rev-vdW-DF2 run on cyclo[C(CC)CCC(CH)CHCH]* → cyclo[C(C)CCC(CC)CHCH]* + H* on Ru(10-15) (remark: not checked against measurements) finished: surface reaction energy ΔE, each adsorbate in its own cell = 0.18 eV
RPBE//rev-vdW-DF2 run on O elimination from cyclo[CH(O)CHCHCHCHCH]* to give C6H6* and O* on the (111) facet of Rh (remark: not checked against measurements) finished: surface reaction energy ΔE, each adsorbate in its own cell = -0.92 eV
ωB97M-V//r2SCAN+rVV10 run on mono-H-terminated Si(100)-(2×1) (one H bonded to each dimer atom), etch step F2(g) → F (on a further Si and a further Si) + F (on its neighbour Si), with the surface's Si-Si parted (the first reaction of F2 near the Si-Si back bond of (*Ge)(*Si)(*SiH)SiH; Ge in place of one of the site's Si neighbours), 1.18 nm^2 surface supercell (remark: not checked against measurements) finished: energy of the product relative to the separated reactants = -5.72 eV
optB88-vdW//r2SCAN+rVV10 run on amorphous Al2O3 with 7.2 OH/nm², reaction MoCl5 → MoCl4* + Cl* at a full inhibitor layer of butyl(dimethylamino)dimethylsilane (bound by SiMe2(nBu)(NMe2) + H* → SiC6H15* + C2H7N; 2.7 per nm²), less one molecule per cell,, simulation cell cross-section 1.11 nm² (remark: not checked against measurements; one patch of a glass that a learned potential made; the reference layer relaxed to a lower form; the slab has a lower form) finished: final-state energy with products adsorbed, relative to reactants at infinite separation = -0.88 eV
rev-vdW-DF2 run on the reaction Al(Me-amd)(C2H5)* → Al(Me-amd)* + C2H5* on Al/Co-terminated CoAl(110), Me-amd: N,N'-dimethylacetamidinate (remark: this method puts whole depositions too far uphill) finished: surface reaction energy ΔE, each adsorbate in its own cell = -0.19 eV
optB88-vdW//rev-vdW-DF2 run on Mo(HI)(NH)I3* dissociation to Mo(NH)I3* + HI* on β-Mo2N(001) (Mo/N termination) (remark: this method puts whole depositions too far uphill; the program warned about an electronic state) finished: surface reaction energy ΔE, each adsorbate in its own cell = -0.40 eV
optB88-vdW//rev-vdW-DF2 run on the reaction CCCCC* → CCC* + C2* on Si-terminated MnP-type RhSi(011) (axes b < a < c) (remark: not checked against measurements) finished: surface reaction energy ΔE, each adsorbate in its own cell = 0.84 eV
rev-vdW-DF2//r2SCAN+rVV10 run on Si0.5Ge0.5(100)-(2×1), with one F on each dimer atom, etch step (*Si)2(*SiF)GeF + F(g) → (*Si)2GeF2 + *SiF• (F• breaking the Ge-Si dimer bond, from the Ge side), at a site where one Ge atom starts bonded to F at 1.74, Si at 2.40, Si at 2.41, Si at 2.46 Å, 1.22 nm² cell (remark: not checked against measurements; one random arrangement of the alloy) finished: energy of the product relative to the separated reactants = -3.34 eV
RPBE//rev-vdW-DF2 run on reaction Mo((CH3)3CN)2(N(CH3)2)2* + O* → Mo((CH3)3CN)2(CH3NCH2)(N(CH3)2)* + OH* on Mo(111) (remark: this method puts whole depositions too far uphill) finished: surface reaction energy ΔE, each adsorbate in its own cell = -0.31 eV
rev-vdW-DF2//r2SCAN+rVV10 run on amorphous HfO2 with 6.7 OH per nm², reaction O-H* + Hf(NMe2)4 → O-Hf(NMe2)3* + HNMe2 (Hf(NMe2)4 = tetrakis(dimethylamido)hafnium) at a full inhibitor layer of chlorotrimethylsilane (bound by SiMe3Cl + H* → SiC3H9* + HCl; 2.5 per nm²), 1.19 nm² cell (remark: not checked against measurements; a surface atom is drawn up, over an unknown barrier; one patch of a glass that a learned potential made) finished: final-state energy with products adsorbed, relative to reactants at infinite separation = -0.38 eV, reaction energy between isolated reactants and isolated products = -0.01 eV
rev-vdW-DF2 run on splitting of CH3CH* into CH3* + CH* on the mixed aluminum/nickel-terminated NiAl(110) surface (remark: not checked against measurements) finished: surface reaction energy ΔE, each adsorbate in its own cell = 0.06 eV
optB88-vdW//rev-vdW-DF2 run on the reaction Ti(Cp)* + H* → Ti* + CpH* on Si-terminated C49-TiSi2(021) (axes a < c < b) (remark: this method puts whole depositions too far uphill) finished: surface reaction energy ΔE, each adsorbate in its own cell = 1.91 eV